DFT results

According to LAK on r2SCAN geometries, an O atom (bonded to 1 In, 1 Ga and 2 Zn; 3.21 Å from the defect) at interstitial H (charge +1; as a hydroxyl; nearest metals Ga at 2.3 Å, Zn at 2.6 Å, Zn at 2.7 Å, Ga at 2.9 Å and In at 3.1 Å) in low-density amorphous structure of InGaZnO4 at 5.53 grams per cubic centimetre (remark: such values missed their lab check; a learned potential made the glass) has a ¹⁷O quadrupolar coupling constant C_Q of -3.74 MHz.